Simulation summary

Within HISS, Al_In defect near the interface between amorphous HfO$_{2}$ and the amorphous In$_{3}$GaZn$_{2}$O$_{8}$ beneath it (at a depth of 0.6 Å in amorphous In$_{3}$GaZn$_{2}$O$_{8}$ from interface 2, 6-fold coordinated by O) (remark: one site in one model; shallow levels aren't counted) is found to have a q for E$_{VBM}$ ≤ E$_{F}$ ≤ E$_{CBM}$ in a-In$_{3}$GaZn$_{2}$O$_{8}$ of 0.00 e.